When a surface Ga atom (bonded to H and 3 O; 0.1 Å above the adsorbate-free surface's top heavy atom) beside reacted Si2H6 (split into H5Si2 (on O) and H (on Ga)) on bare β-Ga2O3(010) (coverage 0.73 per nm²) is calculated with r2SCAN ΔSCF on r2SCAN+rVV10 geometries (remark: its lab check passed, but had no case like this; the surface is metastable, as it has a lower form; its calibration, in a metal, may not carry over; other products may be lower), the core-level Ga 2p3/2 binding energy (from the vacuum level of the adsorbate-free surface, calibrated to one measured line) is 1123.25 eV. We ran r2SCAN ΔSCF on r2SCAN+rVV10 geometries on a surface Ga atom (bonded to 3 As, and to N of the adsorbate; 0.4 Å below the adsorbate-free surface's top heavy atom) beside intact adsorbed HNMe2 on clean (110) surface of GaAs (coverage 0.74 per nm²) (remark: its lab check passed, but had no case like this; its calibration, in a metal, may not carry over) and found that its core-level Ga 2p3/2 binding energy (from the vacuum level of the adsorbate-free surface, calibrated to one measured line) is 1121.87 eV.